{"formula": "HfIr2Si2", "sg": "I4/mmm", "xc": "GGA-PBEsol", "elastic constant C33 [GPa]": 414.8, "elastic constant C44 [GPa]": 77.68, "ν_VRH": 0.305, "longitudinal sound velocity vl (polycrystalline) [km s⁻¹]": 5.243, "isotropic aggregate VS [km s⁻¹]": 2.779, "θD from elastic constants [K]": 373.4}
{"formula": "PdRuZr2", "sg": "Fm-3m", "xc": "GGA-PBEsol", "elastic constant C44 [GPa]": 53.39, "ν_VRH": 0.408, "longitudinal sound velocity vl (polycrystalline) [km s⁻¹]": 4.877, "isotropic aggregate VS [km s⁻¹]": 1.919, "θD from elastic constants [K]": 249.4}
{"formula": "Se2TeZn3", "sg": "Imm2", "case": "-1.5% biaxial strain in the (001) plane", "xc": "r²SCAN", "mean atomic volume [A^3/atom]": 24.3}
{"formula": "Zr2Au3Ag", "sg": "P4mm", "xc": "HSE", "mean density of states in a window of roughly ±0.2 eV centred on EF [states/eV per atom]": 0.322}
{"formula": "InMg3N", "sg": "Pm-3m", "xc": "OFR2", "formation energy [eV atom⁻¹]": -0.42}
{"formula": "CdAl4P4Se", "sg": "R3m", "xc": "HSE", "calculated min. direct gap [eV]": 3.100}
{"formula": "Lu2ZrP3", "sg": "I4/mmm", "xc": "r2SCAN+SOC", "mean atomic volume [A^3/atom]": 19.9}
{"formula": "ordered AlP0.25As0.75", "sg": "R3m", "case": "at 6 GPa", "xc": "GGA-PBEsol", "remark": "without LO-TO splitting", "highest-frequency Γ mode without LO–TO splitting [cm-1]": 466}
{"formula": "C3In2", "sg": "C2/m", "xc": "optPBE-vdW", "mean density of states in a window of roughly ±0.2 eV centred on EF [states/eV per atom]": 0.130}
{"formula": "AgIn", "sg": "P-1", "xc": "HSE", "calculated Eg [eV]": 0.00}
{"formula": "FeSbZn", "sg": "P4/nmm", "xc": "r²SCAN", "remark": "doubtful: two programs disagree under PBEsol", "mean density of states in a window of roughly ±0.2 eV centred on EF [states/eV per atom]": 0.598}
{"formula": "Cu2In2Se5Zn", "sg": "Cm", "xc": "r2SCANh", "calculated Eg [eV]": 0.64}